Calculated properties

compound, case, method, remark, result
Ti substituting for Al at the Σ5 (310)[001] symmetric tilt grain boundary in L1_2-Al₃Sc, "solute at its minimum-energy site, area per solute 1.06 nm²", r2SCAN, -, d_min(Ti-Al) at the Ti solute 2.62 Å; d_min(Ti-Sc) at the Ti solute 3.11 Å; q_Bader of the Ti solute 0.62 e; local magnetic moment of the Ti solute from Hirshfeld analysis 0.45 Bohr magnetons; Voronoi volume of the Ti solute 16.5 Å3
Ti substituting for Ni at the Σ3 (112)[1-10] symmetric tilt grain boundary in CsCl-type NiAl, "most stable site, one solute atom per 0.80 nm²", r2SCAN, -, d_min(Ti-Al) at the Ti solute 2.52 Å; d_min(Ti-Ni) at the Ti solute 2.72 Å; q_Bader of the Ti solute 0.96 e; local magnetic moment of the Ti solute from Hirshfeld analysis 0.00 Bohr magnetons; Voronoi volume of the Ti solute 13.3 Å3
Ti solute at the Σ3 (112)[11̄0] STGB in fcc Al, "solute at its minimum-energy site, area per solute 0.78 nm²", r2SCAN, may depend on the cell's size, d_min(Ti-Al) at the Ti solute 2.73 Å; q_Bader of the Ti solute 0.92 e; Voronoi volume of the Ti solute 15.7 Å3